Computed values

Calculations on SrCa2N2 (P-3m1) with EV93 yield an orientationally averaged electronic relative permittivity εr,∞ of 6.008 and a zero-frequency electronic refractive index (directional average) of 2.451. Calculations on LiCuAl2Se4 (I-4) with PBEsol yield a formation energy from the elements of -0.82 eV atom⁻¹. With r2SCAN+SOC, we obtain for ZrPtGeSi (Pmn2_1) an electronic DOS in a window of about ±0.2 eV centered on the Fermi energy of 0.338 states/eV per atom. Calculations on TaAlIr3 (Cmcm) with r2SCAN+SOC yield a formation energy from the elements of -0.62 eV atom⁻¹. With PBEsol, we obtain for Ba2CaGeTe4 (P2/m) a bulk modulus K of 38 GPa. With r2SCAN0, we obtain for 2H-molybdenum ditelluride (P6_3/mmc) (-1% axial strain in the [1-100] direction) a calculated energy gap of 1.91 eV. In experiments on unstrained MoTe2 (P63/mmc), the band gap is 1.0 eV (single crystal, resistivity versus temperature). Calculations on Pt5Sn (C2/m) with LDA yield an electronic DOS in a window of about ±0.4 eV centered on the Fermi energy of 0.808 states/eV per atom. With EAM (force field), we obtain for TiAl3 (Pmmm) (remark: doubtful: it relaxed to a cell whose proportions differ from the given one's by over 8%) a cell volume per atom of 17.1 Å3/atom. Calculations on CsZn4P3 (P4/mmm) (+1.2% axial strain in the [001] direction) with PBEsol+D3(BJ) yield a calculated energy gap of 0.21 eV. With r2SCAN, we obtain for Ac2Lu2Te5S (Cm) a cell volume per atom of 33.0 Å3/atom. Calculations on LiAuTe (F-43m) with LDA yield a formation energy from the elements of -0.58 eV atom⁻¹. With r2SCAN, we obtain for Mg5VO6 (C2/m) a cell volume per atom of 9.4 Å3/atom. With BLYP, we obtain for NaGeCl3 (R3c) (remark: doubtful) an orientationally averaged electronic relative permittivity εr,∞ of 2.796, a zero-frequency electronic refractive index (directional average) of 1.672 and an optical birefringence (extraordinary minus ordinary) of -0.028. With RPA@r2SCAN, we obtain for HfRuIrAl (F-43m) a formation energy from the elements of -1.00 eV atom⁻¹. Calculations on L12 PtNi3 (Pm-3m) (biaxial ε∥ = +2%, (110) plane) with MEAM (force field) yield a strain energy of 10.56 meV atom⁻¹ and an average in-plane stress (tensile positive) of 6.921 GPa. Calculations on YLiSe2 (P-3m1) with HSE06 yield a calculated lowest direct bandgap of 3.050 eV.